NaCl-type TlBr / HSE06 hybrid DFT / calculated least direct gap 2.87 eV / calculated band gap with spin-orbit coupling 2.62 eV; vs measured: TlBr (CsCl structure, Pm-3m): smallest direct gap = 3.02 eV (4.2 K, X6+ to X6-); TlBr (CsCl type, Pm-3m): band gap = 2.7 eV (approximate)
CaMgAg2 in Fm-3m, (100) surface / RPBE / barrier to splitting gaseous NH3 in RPBE 0.64 eV / barrier to splitting adsorbed NH3 in RPBE 1.34 eV / transition-state energy for splitting NH3 in RPBE 0.64 eV / adsorption energy of whole NH3 in RPBE -0.71 eV / energy of NH3's fragments side by side in RPBE -0.50 eV
MER-type SiO2 at 270 K and 1 bar, Kr alone / VASP (PBE-D3) / barrier through the crystal 6.91 RT / log10 of the Henry constant in mmol/(g bar) 1.15
hexagonal Sr(OH)Cl in P63mc, #186 / HSE06 hybrid DFT / calculated band gap 6.59 eV